First-principles data

crystal  symmetry  theory  volume [Å³/atom]
TiNbMnRu  P4mm  r2SCAN+rVV10  14.3
ordered ZnS0.25Se0.5Te0.25  Amm2  GGA-PBEsol  22.9
BeZn2Hg2Te5  P1  SevenNet-l3i5 (machine-learned potential)  30.8
Bi2Te2Se  Cm  GFN1-xTB (tight binding)  28.7
Hf4NbMoN6  Amm2  r²SCAN  11.2
BaMgAu  P4/nmm  GGA-PBEsol  28.8
TiNiAl2  P3m1  EAM (force field)  15.7
LaGd5PtMg2  Amm2  GGA-PBEsol  28.2